Calculated properties

formula & case & functional & remark & result \\
\hline
the L12 Al3Sc(111) / one sheet of h-BN / L12 Al3Sc(111) junction & listed from the bottom up, matched at 3:16:3 surface cells, each crystal's close-packed rows turned from the last one's by 30° then 30°, the two leads aligned, taking the sheet's zigzag rows & r2SCAN+rVV10 & an idealized interface & interlayer spacing (between the h-BN and the upper Al3Sc) 3.66 Å; shortest B-Al distance (between the h-BN and the upper Al3Sc) 3.60 Å; shortest B-Sc distance (between the h-BN and the upper Al3Sc) 3.86 Å; shortest N-Al distance (between the h-BN and the upper Al3Sc) 3.65 Å; shortest N-Sc distance (between the h-BN and the upper Al3Sc) 3.61 Å \\
amorphous Ga-Zn mixed oxide with a molar Ga-to-Zn ratio of 1:5 & Zn atom (bonded to 4 O; 3.50 Å from the defect) at interstitial H (charge +1; as a hydroxyl; nearest metals Ga at 2.5 Å, Zn at 2.6 Å, Zn at 2.9 Å, Zn at 2.9 Å and Zn at 3.0 Å) & DFT (r2SCAN) & not checked against measurements; a learned potential made the glass; without the cell's charged background, about 0.2 eV higher per unit of positive charge; with the core hole its sign may differ & ΔE$_B$(Zn 1s, initial state) with respect to the pristine-film Zn average 0.22 eV; defect-induced initial-state shift in the Zn 1s binding energy of the same atom 0.02 eV \\
H$_2$ adsorbate on the silicon-terminated (110) face of Mo$_3$Si already covered by 14.8 additional silicon atoms per square nanometer & lateral cell area: 1.35 nm² & optB88-vdW//rev-vdW-DF2 & the same calculation in rev-vdW-DF2 missed its lab check on clean surfaces; the layer has a lower arrangement that the search missed; it binds differently on the clean surface & adsorption energy difference from the bare surface (positive if weaker) 0.23 eV \\
the (210) surface of antipolar orthorhombic (Pbca) Hf0.5Zr0.5O2 & long axis a, with water at a chemical potential of -1.5 eV from a free molecule's energy at 0 K, lowest termination found & r2SCAN+rVV10 & not checked against measurements & H2O surface density 4.1 H2O per nm² \\